Formula & Space group & System & experimental value & Theory & Remark & Result \\
\hline
AlFeO$_3$ & R$\bar{3}$ & - & AlFeO3 (orthorhombic, Pna21): saturation moment per atom = 0.08 μB (powder, approximate, spontaneous magnetization per Fe) & HSE & - & magnetic moment per atom 0.00 μB per atom \\
AlGeRe & I4mm & - & - & r2SCANh & - & magnetic moment per atom 0.00 μB per atom \\
BiZn2FeTi2(PO4)6 & R3 & - & - & r2SCAN+U & - & V/N 12.3 Å^3/atom \\
Tl2Te5 & C2/m & - & - & r2SCAN+rVV10 & - & magnetic moment per atom 0.00 μB per atom \\
GaHo$_3$S$_6$ & Cmc2$_1$ & - & - & r²SCAN & 4f moments left out & magnetic moment per atom 0.00 μB per atom \\
calcium metasilicate & P2$_1$2$_1$2$_1$ & - & - & HSE & - & calculated bandgap 6.66 eV \\
BaO$_6$SnSrZr & F$\bar{4}$3m & (110) facet & - & r²SCAN & - & surface energy per unit area 1.39 J/m² \\
AlCu$_2$GaSe$_4$ & I$\bar{4}$ & - & - & r²SCAN & - & incompressibility 71 GPa \\
GeSi2O6 & C2 & - & - & a learned potential, on slabs that it relaxed and DFT didn't & - & weighted surface energy ⟨γ⟩ from the Wulff construction (slabs optimised with an ML potential, not with DFT) 1.29 J/m²; relative area of the predominant {hkl} family on the equilibrium crystal shape (ECS), from MLIP-optimized slabs without DFT reoptimization 51 %; equilibrium morphology flatness from MLFF-optimised slabs without DFT re-optimisation 2.43; equilibrium morphology elongation (slabs optimised with an ML potential, not with DFT) 1.1; sphericity of the equilibrium crystal shape from slabs relaxed with a machine-learning potential rather than DFT 0.78 \\
AgCd$_2$GaSe$_4$ & I$\bar{4}$2m & - & - & an optimally tuned hybrid (PBE-based, with a spin-orbit correction) & - & calculated E$_g$,dir − E$_g$,fund (OT hybrid functional) 0.00 eV \\
Ge$_2$NbTi$_2$ & P4/mbm & C$_\text{i}$ center & - & r²SCAN & - & binding energy (BE) of one additional C atom 0.35 eV; V(host + one C atom) − V(host) 6.2 Å^3; change in total magnetization of the cell upon insertion of one C atom 0.00 μB \\
Li2MgGeO4 & Pc & - & - & r²SCAN & - & enthalpy of formation -2.36 eV/atom \\
GeIn$_2$N$_4$Zn & Pmn2$_1$ & - & - & r²SCAN & - & magnetic moment per atom 0.00 μB per atom \\
tetragonal chalcocite (copper(I) sulfide) & - & - & - & r2SCAN+rVV10 & - & shear modulus of elasticity 33 GPa; Young's modulus of elasticity 90 GPa \\
10H-silicon carbide & P3m1 & P$_\text{i}$ center & - & r2SCAN, against HSE06's band edges & - & donor ionisation energy (E$_C$ − E$_D$) 0.77 eV; depth of the deepest CTL from the closest band edge 1.08 eV \\
Ga$_2$N$_4$Sr$_3$ & Pnna & - & - & r2SCAN+rVV10 & - & enthalpy of formation -0.85 eV/atom \\
Hf2ZrN & C2/c & - & - & r²SCAN & - & ρ$_{calc}$ 10.88 g/cm^3; energy relative to competing phases 23 meV atom⁻¹; energy of cohesion 6.83 eV/atom; D(E$_F$) 0.67 per eV per atom \\
Cd$_5$OS$_4$ & I$\bar{4}$ & (310) facet & - & r2SCAN+rVV10 & - & surface energy per unit area 0.76 J/m² \\
Sc4S & R-3m & - & - & r²SCAN & - & ρ$_{calc}$ 3.08 g/cm^3; energy relative to competing phases 63 meV atom⁻¹; energy of cohesion 4.60 eV/atom; D(E$_F$) 0.71 per eV per atom \\
rhombohedral bismuth telluride & - & - & density = 7.7 g/cm³ (300 K) & r2SCAN+D4 & - & ρ$_{calc}$ 7.51 g/cm^3 \\
NdPdZn & P$\bar{6}$2m & - & - & r²SCAN & - & V/N 20.8 Å^3/atom \\
BeGeP$_2$ & I$\bar{4}$2d & - & - & HSE06+D3 & - & magnetic moment per atom 0.00 μB per atom \\
AgKPr$_2$S$_4$ & Cmcm & - & - & r2SCAN+rVV10 & - & ρ$_{calc}$ 4.47 g/cm^3; energy relative to competing phases 15 meV atom⁻¹ \\
Sc3Cu2Ga & P4/mmm & - & - & r²SCAN & - & V/N 17.6 Å^3/atom \\